According to hybrid DFT (HSE06), Bi8In4TaNb3O28 [P2/m] has an average volume per atom of 13.7 Å3/atom. At the r2SCAN+rVV10 level, BaIrGa$_3$ [I4mm] shows an average volume per atom of 21.3 Å3/atom. According to DFT (r2SCAN), LiMgAlSe$_3$ [Cm] has an average volume per atom of 24.2 Å3/atom. According to hybrid DFT (HSE06), Mg$_2$ZnTe$_3$ [Cc] has an average volume per atom of 32.1 Å3/atom.